Computed values

With GW (G0W0@PBE), we obtain for Al4PAs3 [Pmm2] (+3% (001) biaxial strain, out-of-plane dimension fixed) a computed minimum vertical band gap of 1.924 eV. Calculations on In4Ga4SSe7 [P3m1] with PBEsol+D3(BJ) yield a computed minimum vertical band gap of 0.494 eV.